DFT results

formula & space group & system & functional & remark & surface energy [J/m2] \\
\hline
Y2ScAu(100) & No. 44 & 3.6 Å slab & PET-OMAD-S (machine-learned potential) & - & 1.17 \\
Hf2CoAu(001) & No. 11 & 12.2 Å slab & DFT (LDA) & doubtful: it includes the strain energy of another functional's geometry & 2.14 \\